Calculated properties

Formula; Method; Remark; Energy relative to an adatom on the pristine sheet at its deepest site [eV]; Relative energy of the pass-through transition state (zero: adatom on pristine sheet) [eV]
one Re atom on free-standing graphene with a 21.8° tilt boundary of pentagons and heptagons; RPBE on r²SCAN+rVV10 geometries; the same calculation in r2SCAN+rVV10 missed its lab check; -0.44; 2.01
one Re atom on unsupported monolayer h-BN with a hole formed by removing one N and its three neighbours, its 6 rim atoms replaced with O; RPBE on r²SCAN+rVV10 geometries; the same calculation in r2SCAN+rVV10 missed its lab check; -0.01; 2.00